Calculated properties

At the rev-vdW-DF2 level, selenium (space group R-3, #148) shows an energy relative to the C2/c structure of -54.67 meV/atom.

At the DFT (r2SCAN) level, SZr2 (space group P63/mmc, #194) shows a lowest optical phonon at the zone centre (negative if imaginary) of 85.36 cm⁻¹.

According to PET-MAD-S 1.6+D3(BJ) (machine-learned potential), delafossite AgAlO2 (space group R-3m) (-0.8% biaxial strain in the (0001) plane) has an energy relative to the unstrained cell of 1.740 meV/atom and a mean in-plane stress, positive in tension of -3.280 GPa.

At the PET-OMat-S (machine-learned potential) level, Ga2N4ScY (space group P4/mmm, #123) shows a bulk modulus of 167 GPa.